First-principles data

We ran r²SCAN on the P_{i} defect in 4H-SiC in P63mc, #186 (4H polytype, charge state +1) and found that its distance from P to C (the nearest C) is 1.77 Å, its stretching force constant between P and C (the nearest C) is 17.5 eV/Å², its distance from P to C (the 2nd nearest C) is 1.81 Å, its stretching force constant between P and C (the 2nd nearest C) is 14.0 eV/Å², its distance from P to Si (the nearest Si) is 2.02 Å and its stretching force constant between P and Si (the nearest Si) is 26.0 eV/Å².